DFT results

Boltzmann equation in PET-OMat, on a structure that the potential relaxed and DFT didn't run on NiAl2O4 [Imma], temperature: 300 finished: mean frequency-normalised phonon linewidth at 300 K from MLIP-based Boltzmann transport = 0.70 %, fractional contribution of the wave-like channel to κph at T = 300 K from the BTE using a machine-learning potential (MLP) = 2.00 %, 4-phonon scattering normalised by total scattering for heat-transporting modes at 300 K (phonon Boltzmann equation, MLFF) = 3.0 %, MFP below which phonons contribute 50% of κ_lat at 300 K (ML potential, BTE) = 124.0 nm
Boltzmann equation in PET-MAD, on a structure that the potential relaxed and DFT didn't run on orthorhombic Bi2Cs4Mg [Immm], temperature: 300 finished: mean frequency-normalised phonon linewidth at 300 K from MLIP-based Boltzmann transport = 13.32 %